Re3P4 (space group C2/m)
functional: r2SCAN meta-GGA
energy of the lowest-lying plasmon: 23.12 eV
spectral extent of optical hyperbolicity: 0.00 eV

In1 O4 V1 (space group #63), vanadium antisite on the In site, at the defect's most favorable μ limit
functional: r2SCAN with HSE06 band edges
E_f(q = 0, E_F = E_VBM): 0.36 eV

beta-ZnC2O4, S dopant on an O site, Wyckoff 4e, fractional coordinates (0.2, 0.2, 0.82), defect formation energy minimized over allowed chemical potentials
functional: r2SCAN with HSE06 band edges
remark: further charges may be stable
E_f(q = +1, E_F = E_VBM): 0.30 eV

Au1 Ge2 La1 Ni1 (space group #119)
functional: r2SCAN meta-GGA
EFG asymmetry (Au): 0.00
abs(C_Q) for Au: 15.9 MHz
max. NQR freq. (Au): 7.94 MHz

CsS3 (space group P-1), holes
functional: r2SCAN + SOC
peak τ-scaled power factor σS²/τ at 900 K: 7.4 ×10¹⁰ W/(m K² s)

MgZnO2 (space group P3m1), interstitial Zn
functional: r2SCAN with HSE06 band edges
remark: further charges may be stable
trap depth E_c − E_t (2+/+): 0.28 eV

Ba4GeO (space group C2/c)
functional: r2SCAN meta-GGA
Drude plasma energy ħΩ_p: 0.28 eV
rms Fermi velocity ⟨v_F²⟩^(1/2): 1.34 ×10⁵ m/s
bulk resistivity × electron mean free path: 939 ×10⁻¹⁶ Ω m²
lowest Drude plasma frequency: 0.17 eV
ħω_p (max): 0.40 eV
ρλ product along the best axis: 498 ×10⁻¹⁶ Ω m²

Ba2 Cu3 F14 Zn1 (space group #15)
functional: r2SCAN shifted to the HSE06 gap
α at 589 nm (direct transitions only): 73 per μm

Ba3SrSn2 (space group Ibam), electrons
functional: r2SCAN + SOC
remark: The undoped crystal's own electrons and holes change the coefficient by 10 μV/K or more up to 10¹⁸ per cm³ at 300 K, up to 10¹⁹ at 600 K and up to 10²⁰ at 900 K, and the second set's often at heavier doping and lower temperature too. Those values, of which some even have their sign reversed, hang on the gap, and on giving electrons and holes the same relaxation time. r2SCAN usually makes a gap too narrow
Seebeck coefficient (1e+21 cm⁻³ doping, 300 K): -74 μV K⁻¹

Ag3 Au2 Ge1 (space group #74), 197Au Mössbauer spectrum
functional: r2SCAN meta-GGA
quadrupole splitting (QS) at the Au site: -1.38 mm/s
V_zz at the Au nucleus: -11.4 ×10²¹ V/m²
EFG asymmetry (Au): 0.96

rhombohedral Sb2Se3, holes
functional: HSE06 + SOC
Seebeck coefficient (1e+18 cm⁻³ doping, 900 K): 36 μV K⁻¹
Seebeck coefficient (1e+21 cm⁻³ doping, 900 K): 108 μV K⁻¹

Hf1 In1 Sc14 (space group #123)
functional: r2SCAN meta-GGA
electron population outside the atomic regions per formula unit: 0.67